| crystal | symmetry | method | result |
|---|---|---|---|
| Ba2V2O7 | P-1 | r²SCAN+U | magnetization M 0.0 μB/atom |
| HgMg₃S₄ | P4̄3m | DFT-r2SCAN | magnetization M 0.0 μB/atom |
| Cu₂GaSr | R3̄m | r²SCAN+rVV10 | volumetric mass density 5.78 g/cm³; formation energy ΔE_cp relative to the most competing phases -9 meV/atom; atomisation energy per atom 3.57 eV/atom; Fermi-level density of states 0.45 per eV per atom |
| CuSY₂ | Cmcm | DFT-r2SCAN | atomic volume 22 Å³ per atom |